formula	symmetry	theory	remark	total energy with respect to the P-4m2-ordered phase [meV per atom]
GaAlN2	Ima2	PBE+D3(BJ)	doubtful: it includes the strain energy of another functional's geometry	3.361
Ga2PAs	Ima2, no. 46	rev-vdW-DF2	doubtful: it includes the strain energy of another functional's geometry	1.112